Calculated properties

Q: What does DFT (PBE) give for orthorhombic ordered Sn₀.₅Si₀.₅O₂ in No. 20?
A: The volume is 17.4 Å³/atom.